First-principles data

compound  symmetry  case  functional  remark  result
(11-20)-oriented ordered W$_{0.25}$Mo$_{0.75}$Se$_{0.5}$S$_{1.5}$ surface  R3m, rhombohedral  -  r²SCAN+rVV10  -  surface energy 2.0 J/m²
Lu2SnN  P63/mmc  -  DFT (r2SCAN)  -  phonon-limited resistivity at 300 K along the best direction in r2SCAN 15.59 μΩ cm; ratio of the highest to the lowest resistivity by direction in r2SCAN 5.38; phonon-limited resistivity at 77 K by Ziman's formula in r2SCAN 3.70 μΩ cm; rise of the phonon-limited resistivity with temperature at 300 K in r2SCAN 0.369 % per K; Drude lifetime of the electrons at 300 K in r2SCAN 13.0 fs; plasma energy in r2SCAN 4.19 eV
(10-10)-oriented Zr$_{2}$CN surface  P6$_{3}$/mmc, hexagonal  -  DFT (r2SCAN)  -  work function 3.2 eV
Ca2Zr7O16  P-1  -  DFT (r2SCAN)  -  shear modulus 88 GPa; Young's modulus 229 GPa
Nb$_{2}$ZrC$_{3}$  P-3m1, trigonal  -  anisotropic Eliashberg theory in r²SCAN  -  superconducting temperature by anisotropic Eliashberg theory in r2SCAN 8.4 K
OF$_{7}$P  P-1, triclinic  element: O, hole: whole  r²SCAN, with a whole hole  -  first inflection of the O K edge with a whole hole 533.9 eV; first peak of the O K edge with a whole hole 534.3 eV; cross-section at the first peak of the O K edge with a whole hole 11.710 Mb; tallest peak of the O K edge with a whole hole 534.3 eV
ZnAs$_{2}$Cl$_{2}$  P-3m1, trigonal  -  rev-vdW-DF2  -  volume 23 Å³ per atom
BeNd$_{2}$O$_{4}$  P2$_{1}$/c, monoclinic  -  DFT (r2SCAN)  -  formation energy -3.4 eV per atom
Zr$_{3}$B$_{3}$N  R-3m, rhombohedral  -  DFT (r2SCAN)  -  shear modulus 153 GPa; Young's modulus 372 GPa
TbTeF  P2$_{1}$3, cubic  -  DD-r²SCANH  4f levels left out  calculated band gap 3.8 eV
PbGeTe$_{2}$  R3m, rhombohedral  -  HSE06, on the structure from r²SCAN+rVV10  -  electronic permittivity in HSE06 27.72
WBSe3  R3m  (11-20) surface  r²SCAN+rVV10  -  surface energy 1.5 J/m²
Al$_{19}$Ga$_{5}$Fe$_{7}$  Pm, monoclinic  -  DD-r²SCANH with spin-orbit coupling  -  excess of the least direct gap over the band gap by DD-r2SCANH 0.32 eV
TaBO$_{4}$  I4$_{1}$/amd, tetragonal  temperature: 300  Boltzmann equation in r²SCAN  -  mean lattice thermal conductivity at 300 K by the Boltzmann equation in r2SCAN 45.94 W/(m K); lattice thermal conductivity in its worst direction at 300 K by the Boltzmann equation in r2SCAN 43.02 W/(m K); ratio of the best direction's lattice thermal conductivity to the worst's at 300 K by the Boltzmann equation in r2SCAN 1.20; mean width of the phonons, as a share of their frequency, at 300 K by the Boltzmann equation in r2SCAN 0.60 %; share of the lattice thermal conductivity that is tunnelling between modes at 300 K by the Boltzmann equation in r2SCAN 1.00 %
V$_{2}$LiO$_{4}$  Fd-3m, cubic  -  DFT (r2SCAN)  -  transmittance of daylight through a film 10 nm thick 98 %; plasmonic quality −ε1/ε2 at 633 nm 0.00; reflectance at 633 nm 4 %; contrast of the reflectance between polarisations at 633 nm 0 points; mean ε2 of the transitions between bands from 800 to 2500 nm 10.4; mean absorption of a small sphere in water from 700 to 1350 nm 19.6 μm² per μm³
ordered K$_{0.625}$Na$_{0.25}$Li$_{0.125}$Si  P2$_{1}$2$_{1}$2$_{1}$, orthorhombic  -  DFT (r2SCAN)  -  bulk modulus 20 GPa
ordered W$_{0.25}$Mo$_{0.75}$Re  C2, monoclinic  -  isotropic Eliashberg theory in r²SCAN  -  superconducting temperature by isotropic Eliashberg theory in r2SCAN 17.7 K
Si2CS2  I-4m2  -  r²SCAN+D4  -  calculated band gap 0.9 eV
TiCl$_{2}$  P6$_{3}$/mmc, hexagonal  -  optB86b-vdW  -  net magnetic moment 0.0 μB per atom
PbGdFeTiO6  Pc  -  hybrid DFT (HSE06)  -  calculated least direct gap 2.72 eV; calculated band gap with spin-orbit coupling 2.60 eV
(331)-oriented Mg$_{6}$CBi$_{2}$ surface  Fm-3m, cubic  -  DFT (r2SCAN)  -  surface energy 0.7 J/m²
YNiBe2  R-3m  spin-orbit: if heavy  anisotropic Eliashberg theory in r²SCAN  -  superconducting temperature by anisotropic Eliashberg theory in r2SCAN, with any correction for spin-orbit coupling 1.3 K
TiGe$_{3}$O$_{8}$  Cmmm, orthorhombic  -  hybrid DFT (HSE06)  -  calculated least direct gap 3.73 eV; calculated band gap with spin-orbit coupling 3.49 eV
GaZnBO$_{4}$  R3, rhombohedral  -  hybrid DFT (HSE06)  -  calculated band gap 5.1 eV
SnNiMn  F-43m, cubic  -  DFT (r2SCAN)  -  formation energy -0.2 eV per atom
Ca6CBi2  Fm-3m  temperature: 300  Boltzmann equation in PBEsol  without scattering by electrons  mean lattice thermal conductivity at 300 K by the Boltzmann equation in PBEsol 2.36 W/(m K); lattice thermal conductivity in its worst direction at 300 K by the Boltzmann equation in PBEsol 2.36 W/(m K); ratio of the best direction's lattice thermal conductivity to the worst's at 300 K by the Boltzmann equation in PBEsol 1.00
PtSb2Se5  R-3m  -  HSEsol  -  calculated least direct gap 0.65 eV; density 7.02 g/cm³; energy above competing phases 54 meV/atom
RuRh2Si4  I41/a  temperature: 300  Boltzmann equation in PET-MAD, on a structure that the potential relaxed and DFT didn't  -  share of the lattice thermal conductivity that is tunnelling between modes at 300 K by the Boltzmann equation in a learned potential 4.00 %; share of the heat-carrying phonons' scattering that is by four-phonon collisions at 300 K by the Boltzmann equation in a learned potential 4.0 %; free path beyond which half of the heat is carried at 300 K by the Boltzmann equation in a learned potential 58.4 nm; lattice thermal conductivity along a at 300 K by the Boltzmann equation in a learned potential 9.04 W/(m K); lattice thermal conductivity along b at 300 K by the Boltzmann equation in a learned potential 9.04 W/(m K); lattice thermal conductivity along c at 300 K by the Boltzmann equation in a learned potential 9.74 W/(m K)
ZnCuLuAs$_{2}$  P3m1, trigonal  temperature: 900, bands: hse06, carriers: electrons, doping: 19  strained cells' stresses (r²SCAN)  -  longitudinal modulus, as AMSET was given it 144 GPa
WCa$_{3}$O$_{6}$  R-3, rhombohedral  temperature: 300  r²SCAN+U  -  lattice thermal conductivity along c at 300 K by the Boltzmann equation in r2SCAN+U 6.26 W/(m K)
(103)-oriented U$_{2}$PbO$_{2}$ surface  I4/mmm, tetragonal  -  DFT (r2SCAN)  -  surface energy 0.8 J/m²
ZnGd$_{2}$As$_{2}$O  R-3m, rhombohedral  -  LAK  -  net magnetic moment 0.0 μB per atom